First-principles data

Formula; Symmetry; Case; Functional; Remark; Result
α-Al2O3; R-3c; interstitial Ta, net spin 2 μB at charge -1 and 1 μB at charge -2, in a metastable form at charge -2; HISS; "one charge is never the lowest (negative U); the spin is unsure; such values missed their lab check"; "E(q = -1, R_eq of q = -2) − E(q = -1, R_eq of q = -1) 1.18 eV; Huang–Rhys factor S for relaxation in charge state -1 from the geometry of charge state -2 20; ħω_eff, charge state q = -1, along the -1/-2 configuration coordinate 48 meV; E(q = -2, R_eq of q = -1) − E(q = -2, R_eq of q = -2) 1.16 eV; Huang–Rhys factor S for relaxation in charge state -2 from the geometry of charge state -1 19; ħω_eff, charge state q = -2, along the -1/-2 configuration coordinate 49 meV"
diamond-cubic germanium; Fd-3m; B–vacancy pair (B_Ge–V_Ge), μ_tot(q = -2) = 1 μB, μ_tot(q = -3) = 0 μB; DD-r²SCAN; "the pair isn't bound at some charges; less sure for a partly filled level; depends on the cell's size; such values missed their lab check"; "E(q = -2, R_eq of q = -3) − E(q = -2, R_eq of q = -2) 0.05 eV; Huang–Rhys factor S for relaxation in charge state -2 from the geometry of charge state -3 3.8; ħω_eff, charge state q = -2, along the -2/-3 configuration coordinate 13 meV; E(q = -3, R_eq of q = -2) − E(q = -3, R_eq of q = -3) 0.06 eV; Huang–Rhys factor S for relaxation in charge state -3 from the geometry of charge state -2 4.1; ħω_eff, charge state q = -3, along the -2/-3 configuration coordinate 14 meV"
4H-silicon carbide; -; Mg–C complex (Mg_Si–C_i), Si site with quasi-cubic stacking, spin magnetic moments of 1 μB in the +1 charge state and 0 μB in the 0 charge state, with the +1 state in a metastable atomic configuration; DFT-HSE06; such values missed their lab check; "E(q = +1, R_eq of q = 0) − E(q = +1, R_eq of q = +1) 0.29 eV; Huang–Rhys factor S for relaxation in charge state +1 from the geometry of charge state 0 4.6; ħω_eff, charge state q = +1, along the +1/0 configuration coordinate 52 meV; E(q = 0, R_eq of q = +1) − E(q = 0, R_eq of q = 0) 0.37 eV; Huang–Rhys factor S for relaxation in charge state 0 from the geometry of charge state +1 5.5; ħω_eff, charge state q = 0, along the +1/0 configuration coordinate 59 meV"
wurtzite AlN; P63mc; Pd on Al's site, net spin 3 μB at charge 0 and 2 μB at charge -1; HISS; such values missed their lab check; "E(q = 0, R_eq of q = -1) − E(q = 0, R_eq of q = 0) 0.60 eV; Huang–Rhys factor S for relaxation in charge state 0 from the geometry of charge state -1 7.8; ħω_eff, charge state q = 0, along the 0/-1 configuration coordinate 67 meV; E(q = -1, R_eq of q = 0) − E(q = -1, R_eq of q = -1) 0.63 eV; Huang–Rhys factor S for relaxation in charge state -1 from the geometry of charge state 0 8.2; ħω_eff, charge state q = -1, along the 0/-1 configuration coordinate 67 meV"
antiferrodistortive strontium titanate; -; Mg dopant on a Ti site (Mg_Ti), μ_tot(q = -1) = 1 μB, μ_tot(q = -2) = 0 μB; DFT-HSE06; "one charge is never the lowest (negative U); depends on the cell's size; may include a distortion of the host itself; from an extrapolated curve; such values missed their lab check"; "E(q = -1, R_eq of q = -2) − E(q = -1, R_eq of q = -1) 1.05 eV; Huang–Rhys factor S for relaxation in charge state -1 from the geometry of charge state -2 27"
ordered Hf0.5Zr0.5O2; Pc; W–H complex (W_Hf–H_i), total magnetic moment 1 μB for q = +2 and 2 μB for q = +1, metastable configuration at q = +2; DFT-HSE06; "the pair isn't bound at some charges; such values missed their lab check"; "E(q = +2, R_eq of q = +1) − E(q = +2, R_eq of q = +2) 0.89 eV; Huang–Rhys factor S for relaxation in charge state +2 from the geometry of charge state +1 15; ħω_eff, charge state q = +2, along the +2/+1 configuration coordinate 54 meV; E(q = +1, R_eq of q = +2) − E(q = +1, R_eq of q = +1) 0.88 eV; Huang–Rhys factor S for relaxation in charge state +1 from the geometry of charge state +2 15; ħω_eff, charge state q = +1, along the +2/+1 configuration coordinate 52 meV"
monoclinic ZrO2; P21/c; Cl on O's site, on the O site with 3 Zr neighbours at a mean 2.09 Å, net spin 0 μB at charge +1 and 1 μB at charge 0; HISS; "from an extrapolated curve; such values missed their lab check"; "E(q = 0, R_eq of q = +1) − E(q = 0, R_eq of q = 0) 0.77 eV; Huang–Rhys factor S for relaxation in charge state 0 from the geometry of charge state +1 15"
monoclinic HfO2; P21/c; Y on Hf's site next to a vacancy of O, on the O site with 3 Hf neighbours at a mean 2.08 Å, net spin 0 μB at charge +1 and 1 μB at charge 0, in a metastable form at charge 0; DFT-r2SCAN; such values missed their lab check; "E(q = +1, R_eq of q = 0) − E(q = +1, R_eq of q = +1) 1.22 eV; Huang–Rhys factor S for relaxation in charge state +1 from the geometry of charge state 0 39; ħω_eff, charge state q = +1, along the +1/0 configuration coordinate 26 meV; E(q = 0, R_eq of q = +1) − E(q = 0, R_eq of q = 0) 1.23 eV; Huang–Rhys factor S for relaxation in charge state 0 from the geometry of charge state +1 38; ħω_eff, charge state q = 0, along the +1/0 configuration coordinate 28 meV"
β-silicon nitride; -; Mg–Si complex (Mg_Si–Si_N), N site in a shell of 3 Si, mean radius 1.73 Å, charge states +1 and 0 with net moments of 0 μB and 1 μB respectively; DFT-HSE06; such values missed their lab check; "E(q = +1, R_eq of q = 0) − E(q = +1, R_eq of q = +1) 0.96 eV; Huang–Rhys factor S for relaxation in charge state +1 from the geometry of charge state 0 22; ħω_eff, charge state q = +1, along the +1/0 configuration coordinate 36 meV; E(q = 0, R_eq of q = +1) − E(q = 0, R_eq of q = 0) 0.99 eV; Huang–Rhys factor S for relaxation in charge state 0 from the geometry of charge state +1 23; ħω_eff, charge state q = 0, along the +1/0 configuration coordinate 37 meV"
rutile germanium dioxide; P4_2/mnm; Mn dopant on a Ge site (Mn_Ge), μ_tot(q = 0) = 3 μB, μ_tot(q = -1) = 4 μB; DD-r²SCAN; such values missed their lab check; "E(q = 0, R_eq of q = -1) − E(q = 0, R_eq of q = 0) 1.16 eV; Huang–Rhys factor S for relaxation in charge state 0 from the geometry of charge state -1 16; ħω_eff, charge state q = 0, along the 0/-1 configuration coordinate 66 meV; E(q = -1, R_eq of q = 0) − E(q = -1, R_eq of q = -1) 1.25 eV; Huang–Rhys factor S for relaxation in charge state -1 from the geometry of charge state 0 17; ħω_eff, charge state q = -1, along the 0/-1 configuration coordinate 67 meV"
wurtzite GaN; P63mc; Al on Ga's site next to a vacancy of Ga, net spin 2 μB at charge +1 and 3 μB at charge 0, in a metastable form at charge +1; DFT-r2SCAN; "may be a broken-symmetry spin state; the spin is unsure; such values missed their lab check"; "E(q = +1, R_eq of q = 0) − E(q = +1, R_eq of q = +1) 0.29 eV; Huang–Rhys factor S for relaxation in charge state +1 from the geometry of charge state 0 6.3; ħω_eff, charge state q = +1, along the +1/0 configuration coordinate 31 meV; E(q = 0, R_eq of q = +1) − E(q = 0, R_eq of q = 0) 0.30 eV; Huang–Rhys factor S for relaxation in charge state 0 from the geometry of charge state +1 6.6; ħω_eff, charge state q = 0, along the +1/0 configuration coordinate 31 meV"
bixbyite indium oxide; Ia-3; Ga–vacancy complex (Ga_In–V_In), 6-fold O-coordinated In site (mean distance 2.19 Å) and 6-fold O-coordinated In site (mean distance 2.19 Å), total magnetic moment 0 μB for q = -1 and 1 μB for q = -2, metastable configuration for q = -1; DFT-HSE06; "a lower electronic state was found; one charge is never the lowest (negative U); from an extrapolated curve; such values missed their lab check"; E(q = -2, R_eq of q = -1) − E(q = -2, R_eq of q = -2) 3.64 eV
rutile TiO2; P42/mnm; Tc on Ti's site, net spin 1 μB at charge +2 and 2 μB at charge +1; DFT-HSE06; "depends on the cell's size; such values missed their lab check"; "E(q = +2, R_eq of q = +1) − E(q = +2, R_eq of q = +2) 0.90 eV; Huang–Rhys factor S for relaxation in charge state +2 from the geometry of charge state +1 21; ħω_eff, charge state q = +2, along the +2/+1 configuration coordinate 35 meV; E(q = +1, R_eq of q = +2) − E(q = +1, R_eq of q = +1) 0.94 eV; Huang–Rhys factor S for relaxation in charge state +1 from the geometry of charge state +2 23; ħω_eff, charge state q = +1, along the +2/+1 configuration coordinate 34 meV"
monoclinic gallium oxide; -; N–H complex (N_O–H_i), at the O site with 3 Ga neighbors (average distance 1.87 Å), spin moment 0 μB in the +2 charge state and 1 μB in the +1 charge state, with the +1 charge state in a metastable structure; DFT-r2SCAN; "one charge is never the lowest (negative U); the pair isn't bound at some charges; from an extrapolated curve; such values missed their lab check"; "E(q = +2, R_eq of q = +1) − E(q = +2, R_eq of q = +2) 1.58 eV; Huang–Rhys factor S for relaxation in charge state +2 from the geometry of charge state +1 22; E(q = +1, R_eq of q = +2) − E(q = +1, R_eq of q = +1) 3.61 eV; Huang–Rhys factor S for relaxation in charge state +1 from the geometry of charge state +2 100"
α-calcium fluoride; -; Ca vacancy (V_Ca), μ_tot(q = -1) = 1 μB, μ_tot(q = -2) = 0 μB; DFT-HSE06; such values missed their lab check; "E(q = -1, R_eq of q = -2) − E(q = -1, R_eq of q = -1) 1.43 eV; E(q = -2, R_eq of q = -1) − E(q = -2, R_eq of q = -2) 3.64 eV"
bixbyite yttrium oxide; -; Sb dopant on an Y site (Sb_Y), Y site in a shell of 6 O, mean radius 2.28 Å, charge states -2 and -3 with net moments of 0 μB and 1 μB respectively; DD-r²SCAN; "a lower electronic state was found; it has rearranged away from the named sites; one charge is never the lowest (negative U); from an extrapolated curve; such values missed their lab check"; E(q = -3, R_eq of q = -2) − E(q = -3, R_eq of q = -3) 2.01 eV
alpha-quartz silica; P3_221; F–Sn complex (F_O–Sn_Si), total magnetic moment 0 μB for q = +1 and 1 μB for q = 0, metastable configuration at q = +1; DFT-HSE06; "it has rearranged away from the named sites; such values missed their lab check"; "E(q = +1, R_eq of q = 0) − E(q = +1, R_eq of q = +1) 1.84 eV; Huang–Rhys factor S for relaxation in charge state +1 from the geometry of charge state 0 86; ħω_eff, charge state q = +1, along the +1/0 configuration coordinate 18 meV; E(q = 0, R_eq of q = +1) − E(q = 0, R_eq of q = 0) 2.02 eV; Huang–Rhys factor S for relaxation in charge state 0 from the geometry of charge state +1 100; ħω_eff, charge state q = 0, along the +1/0 configuration coordinate 17 meV"
InGaZnO4; P2/m; Mg on Zn's site next to N on O's site, with its cations ordered, on the O site with 2 Ga + 2 Zn neighbours at a mean 2.03 Å, net spin 1 μB at charge +2 and 0 μB at charge +1, in a metastable form at charge +2; DFT-HSE06; "one charge is never the lowest (negative U); the pair isn't bound at some charges; such values missed their lab check"; "E(q = +2, R_eq of q = +1) − E(q = +2, R_eq of q = +2) 1.37 eV; Huang–Rhys factor S for relaxation in charge state +2 from the geometry of charge state +1 34; ħω_eff, charge state q = +2, along the +2/+1 configuration coordinate 37 meV; E(q = +1, R_eq of q = +2) − E(q = +1, R_eq of q = +1) 1.53 eV; Huang–Rhys factor S for relaxation in charge state +1 from the geometry of charge state +2 36; ħω_eff, charge state q = +1, along the +2/+1 configuration coordinate 39 meV"
diamond cubic silicon; Fd-3m; Au–Li complex (Au_Si–Li_i), μ_tot(q = 0) = 2 μB, μ_tot(q = -1) = 1 μB; DFT-r2SCAN; "the spin is unsure; such values missed their lab check"; "E(q = 0, R_eq of q = -1) − E(q = 0, R_eq of q = 0) 0.08 eV; Huang–Rhys factor S for relaxation in charge state 0 from the geometry of charge state -1 3.8; ħω_eff, charge state q = 0, along the 0/-1 configuration coordinate 20 meV; E(q = -1, R_eq of q = 0) − E(q = -1, R_eq of q = -1) 0.06 eV; Huang–Rhys factor S for relaxation in charge state -1 from the geometry of charge state 0 3.3; ħω_eff, charge state q = -1, along the 0/-1 configuration coordinate 19 meV"
wurtzite ZnO; P63mc; vanadium (V, which isn't a vacancy) on Zn's site, net spin 0 μB at charge +3 and 1 μB at charge +2; DFT-r2SCAN; such values missed their lab check; "E(q = +3, R_eq of q = +2) − E(q = +3, R_eq of q = +3) 0.85 eV; Huang–Rhys factor S for relaxation in charge state +3 from the geometry of charge state +2 20; ħω_eff, charge state q = +3, along the +3/+2 configuration coordinate 37 meV; ħω_eff, charge state q = +2, along the +3/+2 configuration coordinate 38 meV"